Calculated properties

Q: What does LAK on r2SCAN geometries give for an O atom (bonded to 1 In and 2 Ga; 3.35 Å from the defect) at an O vacancy holding two H (charge +2; as one H on metal and a hydroxyl; the missing O was bonded to 2 Ga and 2 Zn; nearest metals Ga at 1.8 Å, Ga at 1.9 Å, Zn at 2.6 Å, Zn at 3.4 Å and Zn at 3.6 Å) in reduced-density amorphous InGaZnO4 (ρ = 5.24 g cm⁻³) (remark: such values missed their lab check; a learned potential made the glass; includes a lasting rearrangement of the glass)?
A: The NQCC C_Q for ¹⁷O is 5.36 MHz.